Computed values

With rev-vdW-DF2, we obtain for H adatom on the Rh(211) surface with an initial H areal density of 11.2 nm⁻² (1.07 nm² cell) a shortest bond from adsorbate H to surface Rh of 1.75 Å.